Compound  Case  Functional  Mean distance to the nearest neighbour [Å]  Height between the outermost atoms [Å]  Distance from a replaced site to the nearest atom of the rest of the film [Å]
CrPd$_4$  thin film exposing the (001) face, ~8 Å thick, outermost Cr replaced by Mo  PBEsol  2.600  5.907  2.553